Crystal & Symmetry & Functional & Volume per atom [Å3/atom] \\
\hline
AuFe2MoN & P4/mmm, No. 123 & mBEEF & 12.5 \\
HgCaGe & P63/mmc, No. 194 & DFT-LDA & 22.6 \\